a single W adatom on Cu(100) with a quarter monolayer of O; PBEsol (remark: not checked against measurements; the adatom is metastable, as it's lower once it enters or rearranges the surface; it may sink or react before it hops; the added element's arrangement is assumed); activation energy for adatom hopping along the easiest direction 0.418 eV
single Si adatom on the Rh(110) surface; RPBE (remark: the same calculation in r2SCAN+rVV10 missed its lab check on barriers); activation energy for adatom hopping along the easiest direction 0.211 eV; hopping diffusion barrier along the second easiest direction 1.272 eV; surface exchange barrier 0.504 eV